Computed values

tetragonal Ge3P4 (#121); DD-RSH-CAM with spin-orbit coupling; calculated smallest vertical gap relative to the band gap Eg, both from DD-RSH-CAM: 0.53 eV
triclinic Cu3AlGeS5 (#1); DD-RSH-CAM with spin-orbit coupling; calculated smallest vertical gap relative to the band gap Eg, both from DD-RSH-CAM: 0.00 eV